Computed values

At the r²SCAN level, Pd$_5$B$_2$ on a 6H-SiC(000$\bar{1}$) substrate shows a specific interface energy γ$_i$ of 1.31 J/m^2. At the r²SCAN+rVV10 with HSE06 band edges level, the MoS$_2$(0001) (R3m)/Na$_2$O(110) (Fm$\bar{3}$m) heterojunction shows a valence band step from Na$_2$O to MoS$_2$ of 0.26 eV and a conduction band step from Na$_2$O to MoS$_2$ of -1.92 eV. At the r²SCAN level, amorphous SiO$_2$/predominantly crystalline HfO$_2$ with an oxide layer of thulium at 10.9×10¹⁴ cations/cm² (remark: a learned potential made the glass; this method failed its lab check) shows a threshold-voltage change (ΔV$_{TH}$) of -0.392 V, an added stack thickness Δt of 3.754 Å and a formation energy per cation from the crystalline oxide of 0.175 eV. According to r²SCAN+rVV10, I4/mcm Mo2B(001) on P21/c ZnAs2(100) (remark: this method failed a lab check: work of separation) has a work of separation W$_{sep}$ of 2.52 J/m^2. According to r²SCAN+rVV10, the AlSb(110) (F$\bar{4}$3m)/CuGaTe$_2$(110) (I$\bar{4}$2d) interface, lattice match 3 has an ideal work of separation of 0.60 J/m^2, a minimum distance across the interface of 2.31 Å and a dipole at the interface of 0.00 eV. At the r²SCAN level, a largely disordered Cd$_3$Ca electrode on a-Al$_2$O$_3$, with 2 interfacial O atoms per nm² (remark: a learned potential made the glass) shows a work function of the separated electrode of 3.455 eV and an ideal work of separation with unrelaxed surfaces of 2.550 J/m^2. At the r²SCAN+rVV10 with HSE06 band edges level, P42/mnm ZnF2(101) on Fm-3m Li2O(111) shows a valence band step from Li$_2$O to ZnF$_2$ of -2.72 eV and a conduction band step from Li$_2$O to ZnF$_2$ of -3.23 eV. At the r²SCAN with HSE06 band edges level, NbRh$_3$ on a diamond(100) substrate (remark: this method failed its lab check) shows a Schottky barrier height for electrons of 4.22 eV and a Schottky barrier height for holes of 1.07 eV. According to r²SCAN with HSE06 band edges, Mo$_5$Si$_3$ on an AlSb(110) substrate (remark: this method failed its lab check) has a Schottky barrier height for electrons of 0.94 eV and a Schottky barrier height for holes of 0.63 eV. At the HSE06+SOC level, the GaSb/Al$_{0.625}$Ga$_{0.375}$As$_{0.1875}$Sb$_{0.8125}$ heterojunction, coherently strained to (001)-oriented InAs shows a conduction band step from GaSb to Al$_{0.625}$Ga$_{0.375}$As$_{0.1875}$Sb$_{0.8125}$ of 0.363 eV, a valence band step from Al$_{0.625}$Ga$_{0.375}$As$_{0.1875}$Sb$_{0.8125}$ to GaSb of 0.379 eV, a calculated E$_g$(GaSb) of 0.610 eV and a calculated E$_g$(Al$_{0.625}$Ga$_{0.375}$As$_{0.1875}$Sb$_{0.8125}$) of 1.352 eV. According to r²SCAN with HSE06 band edges, K on a CdS(10$\bar{1}$0) substrate (remark: this method failed a lab check: a barrier's change between two contacts on one III–V crystal; this method failed a lab check: a barrier's change between two nitrides or other such compounds on Si or Ge) has a Schottky barrier height for electrons of -0.43 eV and a Schottky barrier height for holes of 2.60 eV. At the r²SCAN+rVV10 level, the Zn$_3$Mo$_2$O$_9$(10$\bar{2}$) (P2$_1$/m)/Zr$_3$GeO$_8$(001) (I$\bar{4}$2m) interface shows a work of separation W$_{sep}$ of 1.02 J/m^2, a minimum interfacial distance of 2.00 Å and an interfacial dipole energy of 0.20 eV. At the r²SCAN+rVV10 level, the Cu$_2$ZnGeSe$_4$(001) (I$\bar{4}$2m)/SrN$_2$O$_6$(100) (Pa$\bar{3}$) interface shows a work of separation W$_{sep}$ of 0.22 J/m^2, a minimum interfacial distance of 2.39 Å and an interfacial dipole energy of 0.19 eV. At the r²SCAN+rVV10 level, the SrZrO$_3$(010) (Pnma)/Pt(100) (Fm$\bar{3}$m) interface (remark: it rests on a soft mode; this method missed its lab check) shows an out-of-plane static dielectric constant of the film of 34.5. According to r²SCAN+rVV10 with HSE06 band edges, the DyNiSb(110) (F$\bar{4}$3m)/ZnGeAs$_2$(110) (I$\bar{4}$2d) heterojunction (remark: 4f levels left out) has a valence band step from ZnGeAs$_2$ to DyNiSb of 0.07 eV and a conduction band step from ZnGeAs$_2$ to DyNiSb of -0.52 eV. At the r²SCAN level, V$_3$Si on a Si(100) substrate shows a specific interface energy γ$_i$ of 1.24 J/m^2. According to r²SCAN with HSE06 band edges, Be on a diamond(110) substrate (remark: this method failed its lab check) has a Schottky barrier height for electrons of 4.26 eV and a Schottky barrier height for holes of 1.04 eV. At the r²SCAN level, Bi-doped WSi$_2$(110)/Si(001) interface (Bi on Si site) (1.12×10¹⁴ per cm²) (remark: an idealized interface; this method failed its lab check) shows an energy with respect to the main interfacial site when replacing Si in the silicon interior of 0.93 eV, an energy at the substitutional site in the seventh Si atomic layer relative to the main interface site of 0.76 eV, an energy change on moving the impurity from the main interface site to a substitutional site in the third atomic layer of Si of 0.30 eV, an energy difference ΔE (substitutional site in the 2nd Si atomic plane minus main interfacial site) of 0.02 eV, a site energy w.r.t. the main interface site (substitutional, 1st Si atomic layer) of 0.00 eV and a relative energy (Si site in bulk-like WSi$_2$ vs. main interface site) of 3.76 eV. According to r²SCAN, Y5Sn3 on AlGaSb2(001) has a specific interface energy γ$_i$ of -0.27 J/m^2. At the r²SCAN level, Mo$_5$Si$_3$ on a diamond(100) substrate shows a specific interface energy γ$_i$ of 4.27 J/m^2. According to r²SCAN, TiAl on an AlGaN$_2$(0001) substrate has a specific interface energy γ$_i$ of -0.09 J/m^2. At the r²SCAN level, Sc on an In$_2$AsP(001) substrate shows a specific interface energy γ$_i$ of -2.65 J/m^2. At the r²SCAN+rVV10 level, the ZnSe(110) (F$\bar{4}$3m)/Sr$_3$As$_4$(010) (Fdd2) interface shows a work of separation W$_{sep}$ of 0.66 J/m^2, a minimum interfacial distance of 2.44 Å and an interfacial dipole energy of 1.27 eV. According to r²SCAN+rVV10 with HSE06 band edges, P4/nmm BiOI(001) on F-43m SiGe(110) has a valence band step from SiGe to BiOI of -1.94 eV.